Simulation summary

Task: estimate the r2SCAN+rVV10 result for In on the Tl site in Cl4F2SnTl2 (space group C2/m) (1 in 8).
Answer: lattice constant a 8.998 Å, lattice constant b 9.875 Å, lattice constant c 6.654 Å, mean distance from the doped site to its 2 nearest neighbours 2.857 Å and change in volume per atom 0.022 %